Calculated properties

compound, case, functional, remark, "q_Zn (IAO, ground state) [e]"
amorphous HfO2 on amorphous InGaZnO4, Zn atom (bonded to 4 O at 1.87 to 2.11 Å; 4.0 Å from the defect's centre; 1.3 Å into the amorphous HfO2 from the interface) at an O vacancy with added F (charge +1; 0.8 Å into the amorphous InGaZnO4 from the interface) in a stack, HSE06, one small model of the interface; includes a wider rearrangement of the stack; atoms move off their sites, 1.52